Calculated properties

Formula & Space group & Method & Energy above hull (E$_{hull}$) [meV/atom] & Energy of cohesion [eV/atom] & D$_{calc}$ [g cm⁻³] & Formation energy per atom including spin-orbit coupling [eV/atom] \\
\hline
CuAlTeSe & Cc & r2SCAN meta-GGA & 16 & 3.64 & 5.06 & -0.566 \\